Simulation summary

The reaction Ru(acac)3 → Ru(acac)2* + acac* (Ru(acac)3 = tris(acetylacetonato)ruthenium) at a full inhibitor layer of aniline (bound by aniline → C6H6N* + ½ H2; 1.9 per nm²) on clean ruthenium (0001) surface (1.57 nm² periodic slab, gas held at 10 Pa) was studied in transition-state theory on rev-vdW-DF2//r²SCAN+rVV10 (remark: not checked against measurements; an unconfirmed saddle; its electronic state is in doubt; with estimated vibrations), where its log10 k_fwd (k_fwd in s⁻¹, adsorbed reactant) at 250 °C equals -4.4. Within transition-state theory on optB88-vdW//r²SCAN+rVV10, the reaction C4H12NOSi* + H2O → C4H13NOSi + OH* at a full inhibitor layer of bis(dimethylamino)dimethylsilane (bound by SiMe2(NMe2)2 + H* → SiC4H12N* + C2H7N; 2.0 per nm²) on a-MoO3 with 4.1 OH/nm² (Mo native oxide model) (1.46 nm² periodic slab, gas held at 10 Pa) (remark: r2SCAN+rVV10 missed its lab check on layers' densities and losses; from a constrained structure, not a true saddle; one patch of a glass that a learned potential made; with estimated vibrations) is found to have a log10 k_fwd (k_fwd in s⁻¹, adsorbed reactant) at 250 °C of 1.6. The reaction [C2H6N]* + Ru(cymene)(chd) → [C2H6N]Ru(cymene)* + chd (Ru(cymene)(chd) = (1,3-cyclohexadiene)(p-cymene)ruthenium) at a full inhibitor layer of bis(dimethylamino)dimethylsilane (bound by SiMe2(NMe2)2 → SiC4H12N* + C2H6N*; 1.1 per nm²), less one molecule per cell, on clean (100)-oriented TiN surface (1.78 nm² periodic slab, gas held at 10 Pa) was studied in transition-state theory on rev-vdW-DF2//r²SCAN+rVV10 (remark: not checked against measurements; from a constrained structure, not a true saddle; its electronic state is in doubt; with estimated vibrations), where its log10 k_fwd (k_fwd in s⁻¹, adsorbed reactant) at 250 °C equals -24.9. Within transition-state theory on rev-vdW-DF2//r²SCAN+rVV10, the reaction Hf(NMe2)4 → Hf(NMe2)3* + NMe2* (Hf(NMe2)4 = tetrakis(dimethylamido)hafnium) at a full inhibitor layer of (3-aminopropyl)triethoxysilane (bound by APTES → SiC7H18NO2* + C2H5O*; 1.3 per nm²) on clean tungsten (110) surface (1.48 nm² periodic slab, gas held at 10 Pa) (remark: not checked against measurements; an unconfirmed saddle; its electronic state is in doubt; the reference layer relaxed to a lower form; with estimated vibrations) is found to have a log10 k_fwd (k_fwd in s⁻¹, adsorbed reactant) at 250 °C of -19.4. Within transition-state theory on rev-vdW-DF2//r²SCAN+rVV10, the reaction Hf(NMe2)4 → C8H23HfN4* + H* (by C-H scission; Hf(NMe2)4 = tetrakis(dimethylamido)hafnium) at a full inhibitor layer of acetylacetone (enol) (bound by Hacac → C5H7O2* + H*; 2.6 per nm²) on bare (001) face of TiSi2 in the C54 structure (Strukturbericht notation) (1.57 nm² periodic slab, gas held at 10 Pa) (remark: not checked against measurements; the slab has a lower form; with estimated vibrations) is found to have a log10 k_fwd (k_fwd in s⁻¹, adsorbed reactant) at 250 °C of -7.7 and a lg of the reactive collision probability at the surface at 250 °C of -22.1. The reaction N-H* + Ru(C6H6)(chd) → N-Ru(chd)(C6H6·H)* (Ru(C6H6)(chd) = (benzene)(1,3-cyclohexadiene)ruthenium) on β-phase Si3N4(0001) covered by 6.0 OH and 6.0 NH per nm² (1.50 nm² periodic slab, gas held at 10 Pa) was studied in transition-state theory on optB88-vdW//r²SCAN+rVV10 (remark: r2SCAN+rVV10 missed its lab check on sticking probabilities; a lower path may exist; a structure isn't fully relaxed; other bonds change too; the saddle may be that of another motion; the slab has a lower form; with estimated vibrations), where its log10 k_fwd (k_fwd in s⁻¹, adsorbed reactant) at 250 °C equals -17.2. Within transition-state theory on HSE06-D3(BJ)//r²SCAN+rVV10, the reaction F* + MoOCl4 → MoOFCl4* (bound by one of its O in the place of that F) on amorphous SiO2 slab terminated by 4.1 F per nm² (1.45 nm² periodic slab, gas held at 10 Pa) (remark: r2SCAN+rVV10 missed its lab check on sticking probabilities; one patch of a glass that a learned potential made; the slab has a lower form; with estimated vibrations) is found to have a log10 k_fwd (k_fwd in s⁻¹, adsorbed reactant) at 250 °C of -4.1. The reaction O-[C3H9Si]* + MoO2(acac)2 → O-MoO(acac)2(O[C3H9Si])* (MoO2(acac)2 = bis(acetylacetonato)dioxomolybdenum) at a full inhibitor layer of (dimethylamino)trimethylsilane (bound by SiMe3(NMe2) + H* → SiC3H9* + C2H7N; 2.7 per nm²) on amorphous Al2O3 with 7.2 OH per nm² (1.11 nm² cell, gas at 10 Pa) was studied in transition-state theory on ωB97M-V//r²SCAN+rVV10 (remark: not checked against measurements; one patch of a glass that a learned potential made; the slab has a lower form; with estimated vibrations), where its log10 k_fwd (k_fwd in s⁻¹, adsorbed reactant) at 250 °C equals -7.5.